Calculated properties

rigid-ion Morse (force field) gives α-AlLiO2 (+0.8% uniaxial strain parallel to [1-100]) an energy relative to the unstrained cell of 0.550 meV/atom and a uniaxial stress, positive in tension of 2.767 GPa. CHGNet 0.3.0 (machine-learned potential) predicts that Ge3Si5 (Amm2, #38) (+3% isotropic strain within the (001) plane) has an energy relative to the unstrained cell of 5.514 meV/atom and a mean in-plane stress, positive in tension of 1.456 GPa.